{"compound": "loss of one H atom from adsorbed NH2NH to the Cu(111) surface, leaving NH2N* and H*", "method": "RPBE//rev-vdW-DF2", "activation barrier from the adsorbed reactant [eV]": 1.42}
{"compound": "reaction Ru(C2H5)Cp(CO)2* → Ru(cyclo[CCHCHCHCH])(C2H5)(CO)2* + H* on Ru(0001) precovered with 10.1 O per nm²", "system": "1.59 nm² cell", "method": "RPBE//rev-vdW-DF2", "remark": "the reactant is unbound in this method, so this means little", "activation barrier from the adsorbed reactant [eV]": 0.11}
{"compound": "CNH2(ads) → CNH(ads) + H(ads) on Si-terminated tetragonal MoSi2(112)", "method": "optB88-vdW//rev-vdW-DF2", "remark": "the same calculation in rev-vdW-DF2 missed its lab check", "activation barrier from the adsorbed reactant [eV]": 1.23}
{"compound": "the reaction cyclo[CH2CH2CH2CH2CH2CH2]* → cyclo[CH2CH2CH2CH2CH2CH]* + H* on Mo(321)", "method": "r²SCAN+rVV10//rev-vdW-DF2", "remark": "the same calculation in rev-vdW-DF2 missed its lab check", "activation barrier from the adsorbed reactant [eV]": 0.56, "energy of the transition state relative to the gas-phase reactant [eV]": -0.29}
{"compound": "*SiH2Cl → *SiHCl + *H on NiSi2(111) (Si-terminated)", "method": "r²SCAN+rVV10//rev-vdW-DF2", "remark": "the same calculation in rev-vdW-DF2 missed its lab check", "activation barrier from the adsorbed reactant [eV]": 0.78}
{"compound": "scission of CHNH2* into CNH2* and H* on γ-TiAl(110) terminated by Al", "method": "rev-vdW-DF2", "remark": "this method missed its lab check", "activation barrier from the adsorbed reactant [eV]": 0.33}
{"compound": "the reaction Mo(NH2)I3* → Mo(NH)I3* + H* on Mo/N-terminated β-Mo2N(001)", "method": "optB88-vdW//rev-vdW-DF2", "remark": "the same calculation in rev-vdW-DF2 missed its lab check; the program warned about an electronic state; close to its periodic image, so may depend on the cell's size", "activation barrier from the adsorbed reactant [eV]": 1.50}
{"compound": "reaction SiCH3* → CH3* + Si* on Co/Si-terminated CoSi(100) precovered with 7.7 O per nm²", "system": "1.17 nm² cell", "method": "rev-vdW-DF2", "remark": "this method missed its lab check on clean surfaces' barriers; the surface itself rearranges; the layer rearranges into a lower form than its reference; the layer has a lower arrangement that the search missed; counts from the reactant's rearranged layer", "activation barrier from the adsorbed reactant [eV]": 1.43, "reverse activation barrier from the separately adsorbed products [eV]": 1.21}
{"compound": "dissociation step B2* → 2B* on the silicon-terminated (011) surface of PtSi (indexed with b < a < c)", "method": "RPBE//rev-vdW-DF2", "remark": "the saddle has no imaginary mode on a rigid slab; the barrier may be too low, as DFT didn't follow the whole path", "activation barrier from the adsorbed reactant [eV]": 1.24}
{"compound": "Rh(C2H5)F3* → Rh(C2H5)F2* + F* on Al/Rh-terminated RhAl(110)", "method": "rev-vdW-DF2", "remark": "this method missed its lab check", "activation barrier from the adsorbed reactant [eV]": 0.32}
{"compound": "the reaction NiCp(NO)* → Ni(Cp)* + NO* on Ni/Si-terminated NiSi(010) (axes b < a < c)", "method": "r²SCAN+rVV10//rev-vdW-DF2", "remark": "the same calculation in rev-vdW-DF2 missed its lab check", "activation barrier from the adsorbed reactant [eV]": 0.28, "energy of the transition state relative to the gas-phase reactant [eV]": -3.04}
{"compound": "loss of one H atom from adsorbed CH3CNHCH3 to the Rh(111) surface, leaving CH3CNHCH2* and H*", "method": "rev-vdW-DF2", "remark": "this method missed its lab check", "activation barrier from the adsorbed reactant [eV]": 0.84}
{"compound": "elementary step CH3N(CH2)CCHN(CH2)CH2* → CH3N(CH)CCHN(CH2)CH2* + H* on the Ni-terminated (100) surface of δ-Ni2Si (axes b < a < c)", "method": "RPBE//rev-vdW-DF2", "activation barrier from the adsorbed reactant [eV]": 0.56}
{"compound": "the reaction IrO(hfac)* → IrO* + hfac* on Ir(211)", "system": "hfac: hexafluoroacetylacetonate", "method": "optB88-vdW//rev-vdW-DF2", "remark": "the same calculation in rev-vdW-DF2 missed its lab check; the saddle is mainly another motion than the bond's breaking", "activation barrier from the adsorbed reactant [eV]": 0.52}
{"compound": "CHC* → CH* + C* on Co(0001)", "method": "RPBE//rev-vdW-DF2", "activation barrier from the adsorbed reactant [eV]": 1.48}
{"compound": "C6* (chain) → CCCC* + C2* on Si-terminated NbSi2(10-12)", "system": "chain-C6: a chain of bare carbon atoms", "method": "r²SCAN+rVV10//rev-vdW-DF2", "remark": "the same calculation in rev-vdW-DF2 missed its lab check", "activation barrier from the adsorbed reactant [eV]": 0.98}
{"compound": "the reaction SiHCl2* → SiCl2* + H* on Co/Si-terminated CoSi2(110)", "method": "rev-vdW-DF2", "remark": "this method missed its lab check", "activation barrier from the adsorbed reactant [eV]": 0.06}
{"compound": "elementary step CHCHCCHCH* → CHCHCCHC* + H* over the silicon-terminated (021) facet of C49-phase TiSi2 (axis convention a < c < b)", "method": "optB88-vdW//rev-vdW-DF2", "remark": "the same calculation in rev-vdW-DF2 missed its lab check", "activation barrier from the adsorbed reactant [eV]": 0.76}
{"compound": "the reaction Ru(Me-amd)2* → Ru(Me-amd)* + Me-amd* on Al-terminated RuAl(100)", "system": "Me-amd: N,N'-dimethylacetamidinate", "method": "optB88-vdW//rev-vdW-DF2", "remark": "the same calculation in rev-vdW-DF2 missed its lab check; the saddle has no imaginary mode on a rigid slab; the saddle is mainly another motion than the bond's breaking", "activation barrier from the adsorbed reactant [eV]": 1.24}
{"compound": "reaction Hf(N(CH3)2)(NH3)* → Hf(HN(CH3)2)(NH2)* on Hf/N-terminated HfN(100)", "method": "rev-vdW-DF2", "remark": "this method missed its lab check; the program warned about an electronic state; further bonds break past the saddle", "activation barrier from the adsorbed reactant [eV]": 1.10}
{"compound": "AlH3F* → AlH2F* + H* on Al/Ir-terminated IrAl(110)", "method": "RPBE//rev-vdW-DF2", "remark": "the barrier may be too low, as DFT didn't follow the whole path", "activation barrier from the adsorbed reactant [eV]": 0.19}
{"compound": "surface reaction SiBr2Cl2(a) → SiBrCl2(a) + Br(a) on the Si termination of TiSi(210) (unit cell axes b < c < a)", "method": "RPBE//rev-vdW-DF2", "remark": "the saddle is mainly another motion than the bond's breaking; the reactant is unbound in this method, so this means little", "activation barrier from the adsorbed reactant [eV]": 0.29}
{"compound": "the reaction NH3* → NH2* + H* on Si-terminated ZrSi2(021) (axes c < a < b)", "method": "RPBE//rev-vdW-DF2", "activation barrier from the adsorbed reactant [eV]": 1.00, "energy of the transition state relative to the gas-phase reactant [eV]": 0.49}
{"compound": "cleavage of iodine from surface-bound Al(CH3)I, with Al(CH3) and I both staying adsorbed, on θ-CuAl2(001) terminated by aluminum", "method": "r²SCAN+rVV10//rev-vdW-DF2", "remark": "the same calculation in rev-vdW-DF2 missed its lab check", "activation barrier from the adsorbed reactant [eV]": 0.43}
{"compound": "the reaction RuF* → Ru* + F* on Ru/Si-terminated CsCl-type RuSi(110)", "method": "r²SCAN+rVV10//rev-vdW-DF2", "remark": "the same calculation in rev-vdW-DF2 missed its lab check", "activation barrier from the adsorbed reactant [eV]": 0.81}
{"compound": "loss of one H atom from adsorbed CH3N(C)CH2CH(CH3)O to the Ni(111) surface, leaving CH3N(C)CH2CH(CH2)O* and H*", "method": "RPBE//rev-vdW-DF2", "activation barrier from the adsorbed reactant [eV]": 1.49}
{"compound": "CH3CCHCCH2* → CH2CCHCCH2* + H* on Al/Ni-terminated NiAl(110)", "method": "r²SCAN+rVV10//rev-vdW-DF2", "remark": "the same calculation in rev-vdW-DF2 missed its lab check", "activation barrier from the adsorbed reactant [eV]": 0.65}
{"compound": "SiBr2I(ads) → SiBrI(ads) + Br(ads) on Si-terminated tetragonal WSi2(112)", "method": "r²SCAN+rVV10//rev-vdW-DF2", "remark": "the same calculation in rev-vdW-DF2 missed its lab check; the saddle is mainly another motion than the bond's breaking", "activation barrier from the adsorbed reactant [eV]": 0.09}
{"compound": "CH2NH* → CHNH* + H* on Al/Sc-terminated Al3Sc(111)", "method": "r²SCAN+rVV10//rev-vdW-DF2", "remark": "the same calculation in rev-vdW-DF2 missed its lab check", "activation barrier from the adsorbed reactant [eV]": 0.71, "energy of the transition state relative to the gas-phase reactant [eV]": -1.60}